Simulation summary

Q: What does TASK give for the (100) surface of FePd2Cu in I4/mmm (5.8 Å film)?
A: The work function is 4.14 eV.

Q: What does HSE06 give for the (001) surface of NbPt6Ni2 in C2/m (11.5 Å film)?
A: The work function is 5.19 eV.

Q: What does HSE06 give for Ni₂CoMo (100) in I4/mmm (thickness t = 3.5 Å)?
A: The work function is 4.73 eV.

Task: estimate the r2SCAN result for In₄AsSb₃ (010) in C2/m (thickness t = 6.2 Å).
Answer: work function 4.39 eV